Calculated properties

orthorhombic Ru₅Cr (space group Cmmm, orthorhombic); MACE-MPA-0 (machine-learned potential); lowest optical-branch frequency at the BZ center (negative for an imaginary mode) 111.0 cm^-1
MgZn2Se2Te (space group P3m1); DFT (LDA); computed energy gap 0.2 eV